Computed values

Task: estimate the r2SCAN result for a (001)-oriented V₁₁Ir surface (space group #71) (18.7 Å film).
Answer: work function 4.85 eV

Task: estimate the optB88-vdW result for a (110)-oriented Pd₄AuZn₅ surface (space group #123) (8.1 Å film).
Answer: work function 4.86 eV